Crystal & Symmetry & Case & Method & Remark & Result \\
\hline
Ti$_2$TaMo$_2$ & R$\bar{3}$m, no. 166 & neutral molybdenum antisite on the tantalum site (Mo$_\text{Ta}$), 35-atom host supercell, chemical potentials taken from the elemental phases & DFT-PBEsol & - & formation energy 0.1 eV \\
Y$_2$CoAl & P4/mmm, no. 123 & - & DFT-r2SCAN & - & density of states within about 0.4 eV of the Fermi level 0.479 states/eV per atom; spin polarisation near the Fermi level 16.13 %; largest spin moment on one atom 1.567 μB \\
Ir$_3$Co & - & thin film exposing the (100) face, thickness ≈ 8 Å, Fe substituted for the outermost Co & DFT-HSE06 & doubtful & magnetic moment 0.9 μB/atom \\
VPtSe3Te & Pm & sheet, 1 layer & TM & - & magnetic moment 0.2 μB/atom \\
Pt$_2$Al$_3$ & P$\bar{3}$m1, no. 164 & (11$\bar{2}$0) facet, 8.4 Å thick film & DFT-PBEsol & - & density of states within about 0.2 eV of the Fermi level 0.279 states/eV per atom \\
Au$_3$Ag$_2$ & P4/m, no. 83 & (110) facet, 18.0 Å thick film & DFT-r2SCAN & - & work function 4.5 eV \\
Y$_2$NiAl$_8$ & P4/mmm, no. 123 & neutral aluminum vacancy (V$_\text{Al}$) (site 3 of 3), 33-atom host supercell, chemical potentials taken from the elemental phases & r2SCAN+SOC & - & formation energy 1.6 eV \\
CaGaI3 & C2/m & - & PET-OMAD-S (machine-learned potential) & - & shear modulus (Hill average) 6.41 GPa; Young's modulus (Hill average) 15.93 GPa; Poisson's ratio (Hill average) 0.243; longitudinal speed of sound in a polycrystal 2.129 km/s; transverse speed of sound in a polycrystal 1.240 km/s; elastic Debye temperature 120.7 K \\
ScCu$_5$Ga$_7$ & Cm, no. 8 & - & DFT-HSE06 & - & density of states within about 0.4 eV of the Fermi level 0.216 states/eV per atom \\
K$_3$RbCd$_2$Cl$_4$Br$_4$ & Amm2, no. 38 & - & PET-OMAD-S+D3(BJ) (machine-learned potential) & doubtful: the cell and its end members may not have kept one structure & energy of mixing from Rb2CdCl2Br2 and K2CdCl2Br2 in the I4/mmm structure 0.595 meV/atom \\
CaO$_4$Cl$_2$ & - & neutral chlorine vacancy (V$_\text{Cl}$) in a sheet, 28 atoms/cell & DFT-HSE06 & doubtful & calculated widest gap near the Fermi level 2.881 eV \\
FePdNi$_4$ & C2/m, no. 12 & (110) facet, 6.4 Å thick film & DFT-HSE06 & doubtful: the cells may be in different spin or electronic states, so their differences needn't come from the stated change & work function 4.3 eV \\
Ti$_4$Co$_7$Ge$_6$ & Im$\bar{3}$m, no. 229 & neutral cobalt vacancy (V$_\text{Co}$) (4-fold site), 34-atom host supercell, chemical potentials taken from the elemental phases & DFT-HSE06 & doubtful: it includes the strain energy of another functional's geometry & formation energy 1.1 eV \\
PdCuAl$_2$ & P4/mmm, no. 123 & neutral copper antisite on the palladium site (Cu$_\text{Pd}$), 32-atom host supercell, chemical potentials taken from the elemental phases & DFT-HSE06 & doubtful: it includes the strain energy of another functional's geometry & formation energy 1.8 eV \\
LiCu$_2$TaSe$_3$S & Cm, no. 8 & - & DFT-PBEsol & - & static dielectric constant 6 \\
Y$_2$IrNi & Fm$\bar{3}$m, no. 225 & (110) facet, 9.5 Å thick film & DFT-HSE06 & - & calculated band gap 0.0 eV \\